First-principles data

rutile (TiO2), interstitial Mn atom by r2SCAN with HSE06 band edges (remark: a lower state may be missing; a further charge may be stable) => lowest value of q among the stable charge states 0.00 e
gas-phase abstraction Ru(C2H5)Cp(CO)2 + CH3 → Ru(CH3CH)Cp(CO)2 + CH4 by transition-state theory with Eckart tunneling on PW6B95-D3(BJ)//ωB97X-D3(BJ) (remark: not checked against measurements) => decadic logarithm of the reaction rate constant in cm³ per molecule per second at 100 °C in the high-pressure limit -16.4, decadic logarithm of the reaction rate constant in cm³ per molecule per second at 200 °C in the high-pressure limit -15.8, decadic logarithm of the reaction rate constant in cm³ per molecule per second at 300 °C in the high-pressure limit -15.3, decadic logarithm of the reaction rate constant in cm³ per molecule per second at 400 °C in the high-pressure limit -15.0
Σ29 (730)[001] symmetric tilt grain boundary in rock-salt TiN by r²SCAN (remark: not checked against measurements) => grain boundary energy per unit area 1.978 J m⁻², areal excess volume 0.81 angstrom
iPr-amd adsorbed on Si-terminated CoSi2(111), iPr-amd: N,N'-diisopropylacetamidinate by rev-vdW-DF2 => q_ads (Bader) -0.81 e, adsorbate-induced work function change, one adsorbate per 1.49 nm² -1.29 eV, highest harmonic vibrational frequency of the adsorbate 3092 cm^-1
gaseous ZrCpMe⁺, doublet, cation of: (cyclopentadienyl)(methyl)zirconium by ωB97X-D3(BJ) => vibrational zero-point energy 3.238 eV
gas-phase dissociative electron attachment e⁻ + SnMeCl3 → SnCl3⁻ + CH3 by B2GP-PLYP-D3(BJ)//ωB97X-D3(BJ) (remark: not checked against measurements) => thermodynamic energy threshold E_thr at 0 K -1.28 eV
2H-MoS2, interstitial Li atom by r2SCAN+rVV10 => QTAIM charge of the Li atom with the defect in the +1 charge state 0.89 e
Sn3Zr5 in P63/mcm, no. 193, r2SCAN structure by HSE06 + Boltzmann transport with a constant relaxation time (remark: the same calculation in r2SCAN missed its lab check on Hall coefficients for a constant mean free path; a component's sign depends on the scattering that is assumed) => low-field ordinary Hall constant at 295 K for a field applied along the a direction (positive if hole-like) 3.12 ×10⁻¹⁰ m³/C, normal Hall coefficient at 295 K in a weak magnetic field parallel to c (negative for n-type conduction) 17.6 ×10⁻¹⁰ m³/C, directionally averaged low-field Hall coefficient R0 at T = 295 K 7.94 ×10⁻¹⁰ m³/C
the reaction SiHN(C(CH3)(NCH3))(CH3)* → SiN(C(CH3)(NCH3))(CH3)* + H* on Co/Si-terminated CoSi(100) by rev-vdW-DF2 (remark: this method missed its lab check) => Ea from the adsorbed reactant 0.28 eV
electron-induced ion-pair dissociation of gaseous GeCl3(OCH2CF3) into the GeCl3⁻ anion and a rearranged OCH2CF3⁺ cation by ωB97M-V//ωB97X-D3(BJ) (remark: not checked against measurements) => thermodynamic energy threshold E_thr at 0 K 7.52 eV
w-AlN, interstitial Ta atom, charge +5 by r2SCAN + T-matrix (remark: not checked against measurements; the defect's scattering is probably a little low; a weak resonance can come from the cell's size) => phonon-scattering resonance frequency f_res 2.7 THz
Ru (0001), bare, acetic acid adsorbed, 1.01 nm² cell, gas at 10 Pa by transition-state theory on optB88-vdW//r2SCAN+rVV10 (remark: not checked against measurements) => log10(equilibrium coverage) of the molecularly adsorbed species at 250 °C, as a fraction of sites and with reactions neglected -3.7